We ran hybrid DFT (HSE06) on an O vacancy with added H near the interface of La-doped HfO2/SiO2 on Si(001) (0.2 Å into the amorphous HfO2 from interface 2, the first interface of SiO2 with HfO2) (remark: one site in one model; includes a wider rearrangement of the stack; a lower structure may be missing; the passivant doesn't stay bonded at the defect; its depth differs with its charge; not checked against measurements) and found that its binding energy (positive if bound) relative to interstitial H 4.2 Å into the amorphous HfO2 (Fermi level at the VBM of Si) is -0.18 eV and its binding energy (positive if bound) relative to interstitial H 4.2 Å into the amorphous HfO2 (Fermi level at mid-gap of Si) is -0.39 eV.